Computed values

crystal & symmetry & case & theory & remark & result \\
\hline
PtSe$_2$ & #205 & - & SCAN & doubtful: it includes the strain energy of another functional's geometry & total-energy difference E − E_P21/c 123.2 meV atom⁻¹ \\
Y3Ga2SnGe & Cm & - & PET-OMAD-S (machine-learned potential) & - & average volume per atom 23 Å^3/atom \\
InAsO$_4$ & #20 & - & r²SCAN & - & K$_0$ 19 GPa \\
Al$_2$Se$_5$ & #12 & external pressure of 3 GPa & rev-vdW-DF2 & - & conduction-band effective mass 0.22 m_0 \\
Ni9Cd3CN2 & P-3m1 & - & r²SCAN & - & calculated density 8.996 g/cm^3; average nearest-neighbor distance ⟨d$_{NN}$⟩ 2.060 Å; length of lattice vector a 5.403 Å; unit-cell edge length c 6.612 Å; avg. NN distance at the Ni site (2 neighbors) 1.910 Å \\
NiAg & #51 & - & PBEsol+DMFT & - & largest screened d-shell local moment in the paramagnetic phase 0.428 μB; largest instantaneous d-shell moment m$_{inst}$ 1.002 μB; quasi-particle mass in units of the bare band mass 2.985 \\
LaAgSeSO$_8$ & #156 & (0001)-plane biaxial strain: -2.4% & GGA-PBEsol & - & strain energy 6.147 meV atom⁻¹; ⟨σ$_∥$⟩ (tension positive) -2.632 GPa \\
BaRuN3 & Cmcm & - & sX-LDA & - & calculated E$_g$ 0.0 eV \\
UPd2Ga3 & P6/mmm & - & GGA-PBEsol & not the ground state & E$_f$ -0.4 eV/atom \\
Fe$_2$Pd$_3$Pt$_2$Ni & #38 & -1.5% [010] uniaxial strain & SOGGA & doubtful & strain energy 2.839 meV atom⁻¹ \\
TiRhCoTl & #119 & - & HSE & - & net spin moment 0.0 Bohr magnetons per atom \\
Co$_2$Pt & #12 & FM & r²SCAN & - & average DOS within approximately ±0.4 eV of the Fermi level 0.896 states/eV per atom; spin polarisation of the electronic states near the Fermi level -69.91 %; max. atomic spin moment m$_s$ 2.091 μB \\
TiCo$_6$Ge$_6$ & #191 & - & PET-OMat-S (machine-learned potential) & - & average volume per atom 13 Å^3/atom \\
ScPt$_2$Zn$_2$ & #123 & in the unit cell of LaPt$_2$Zn$_2$ & PBEsol+SOC & - & average DOS within approximately ±0.2 eV of the Fermi level 0.537 states/eV per atom \\
Nb$_8$Mn & #139 & - & r²SCAN & - & average DOS within approximately ±0.2 eV of the Fermi level 1.143 states/eV per atom \\
rhombohedral perovskite LaCoO$_3$ & - & (0001)-plane biaxial strain: -0.5% & GGA-PBEsol & - & average DOS within approximately ±0.2 eV of the Fermi level 0.504 states/eV per atom; strain energy 0.692 meV atom⁻¹; ⟨σ$_∥$⟩ (tension positive) -1.712 GPa \\